Computed values

When Se substituting for Te (Se_{Te}) (site 1 of 4) in ordered Cd0.8Zn0.2S0.2Te0.8 [No. 160] (1/16 substitution) is calculated with GGA-PBEsol, the calculated widest DOS gap near the Fermi level EF is 0.293 eV and the calculated energy separation between the highest filled and lowest empty states is 0.293 eV.
We ran HSE on Mg3GeSi4N8 [No. 5] and found that its calculated widest DOS gap near the Fermi level EF is 1.431 eV and its calculated energy separation between the highest filled and lowest empty states is 0.686 eV.
When a neutral Na vacancy (site 2 of 2) in Na2ScAgCl6 [R3] (30-atom cell) is calculated with r2SCAN+D3(BJ)-ATM, the calculated widest DOS gap near the Fermi level EF is 3.380 eV and the calculated energy separation between the highest filled and lowest empty states is 0.000 eV.
As measured, undoped ZrS3 (monoclinic, P21/m) has an optical gap of 2.17 eV (single crystal, optical transmission). We ran HSE on Mn substituting for S (Mn_{S}) (site 1 of 3) in ZrS3 [No. 11] (1/24 substitution) and found that its calculated widest DOS gap near the Fermi level EF is 0.479 eV, its calculated energy separation between the highest filled and lowest empty states is 0.000 eV and its largest single-site spin moment (m_max) is 4.383 μ_B.